DFT results

## amorphous multicomponent oxide with In, Ga and Zn cations in a mole ratio of 1:1:4, metal with a share of the trapped electrons at an O vacancy (charge 0)
LAK on r²SCAN geometries results
remark: such values missed their lab check, which had only other elements; a learned potential made the glass; some sites may ionize in a larger cell
absolute value of C_Q(¹¹⁵In), averaged over 8 In-occupied sites: 223 MHz
¹¹⁵In C_Q magnitude (min. of 8 In sites): 111 MHz
largest absolute ¹¹⁵In quadrupole coupling constant C_Q among 8 sites where the atom is In: 378 MHz
standard deviation (1σ) of the magnitude of the ¹¹⁵In quadrupolar coupling constant C_Q over 8 In sites: 87 MHz

## a-InZnO (In:Zn = 2:1), metal with a share of the trapped electrons at interstitial H (charge -1; with two electrons trapped on metals)
LAK on r²SCAN geometries results
remark: such values missed their lab check, which had only other elements; a learned potential made the glass; most sites may ionize in a larger cell; some sites aren't minima in HSE06; most sites include a lasting rearrangement of the glass; most sites are probably less stable than at charge +1
mean magnitude of the ¹¹⁵In quadrupolar coupling constant C_Q over the 7 sites coordinated by 5 O: 171 MHz

## a-InZnO (In:Zn = 1:1), nearest metal to an H on metal at an O vacancy holding two H (charge +2)
HSE06 on r²SCAN geometries results
remark: such values missed their lab check, which had only other elements; a learned potential made the glass; some sites include a lasting rearrangement of the glass
absolute value of C_Q(¹¹⁵In), averaged over 4 In-occupied sites: 163 MHz
¹¹⁵In C_Q magnitude (min. of 4 In sites): 110 MHz
largest absolute ¹¹⁵In quadrupole coupling constant C_Q among 4 sites where the atom is In: 204 MHz
standard deviation (1σ) of the magnitude of the ¹¹⁵In quadrupolar coupling constant C_Q over 4 In sites: 47 MHz

## amorphous In-Ga-Zn oxide (In:Ga:Zn = 4:1:1), metal with a share of the trapped electrons at interstitial H (charge -1; with two electrons trapped on metals)
DFT-r2SCAN results
remark: such values missed their lab check, which had only other elements; a learned potential made the glass; some sites may ionize in a larger cell; some sites aren't minima in HSE06; most sites include a lasting rearrangement of the glass; most sites are probably less stable than at charge +1
mean magnitude of the ¹¹⁵In quadrupolar coupling constant C_Q over the 9 sites coordinated by 5 O: 211 MHz

## amorphous In-Ga-Zn oxide (In:Ga:Zn = 5:1:6), metal with a share of the trapped electrons at an O vacancy holding one H (charge -1; with two electrons trapped on metals)
DFT-r2SCAN results
remark: such values missed their lab check, which had only other elements; a learned potential made the glass; most sites may ionize in a larger cell; some sites aren't minima in HSE06; some sites include a lasting rearrangement of the glass; most sites are probably less stable than at charge +1
absolute value of C_Q(¹¹⁵In), averaged over 29 In-occupied sites: 263 MHz
¹¹⁵In C_Q magnitude (min. of 29 In sites): 88 MHz
largest absolute ¹¹⁵In quadrupole coupling constant C_Q among 29 sites where the atom is In: 561 MHz
standard deviation (1σ) of the magnitude of the ¹¹⁵In quadrupolar coupling constant C_Q over 29 In sites: 93 MHz
mean magnitude of the ¹¹⁵In quadrupolar coupling constant C_Q over the 10 sites coordinated by 3 O: 325 MHz
size of the quadrupole coupling C_Q of ¹¹⁵In, mean over the 5 sites where it's bonded to 3 O and 1 H: 267 MHz